First-principles data

NiCu3 in P4/mmm, no. 123, (110) surface, film thickness 3.5 Å by r2SCAN+SOC → surface energy 1.91 J/m²
Ba2LaTaO6 in R-3, no. 148 by PBEsol → calculated maximum gap around the Fermi energy 3.686 eV, calculated E_LUMO − E_HOMO 3.686 eV
La3Bi2Te in P-3m1, no. 164, neutral bismuth on the tellurium site, 24-site supercell by r2SCAN → N(E) within ~0.4 eV of EF 0.340 states/eV per atom
Na15PbLi16S16 in I4mm, no. 107 by HSE06 → calculated maximum gap around the Fermi energy 2.189 eV, calculated E_LUMO − E_HOMO 1.144 eV, largest atomic spin magnetic moment 0.314 μ_B